Calculated properties

HISS run on F on N's site with added H near the interface of Al2O3 on GaN(0001), Al2O3/GaN interface 1, gallium-polar (0001) orientation of the GaN, 4.7 Å into the GaN (remark: one site in one model; not checked against measurements) finished: passivation energy referenced to molecular H2 (negative = exothermic, E_F at mid-gap of GaN) = 0.69 eV
HISS run on Si vacancy with 4 added H atoms near the HfO2/Si(001) interface, 3.1 Å below the upper HfO2/Si(001) interface (interface 1), in the Si (remark: one site in one model; includes a wider rearrangement of the stack; its rebonding leaves an atom further out short of a bond; its depth differs with its charge; not checked against measurements) finished: passivation energy relative to H2 molecules (negative if exothermic) with the Fermi level at Si midgap = -2.43 eV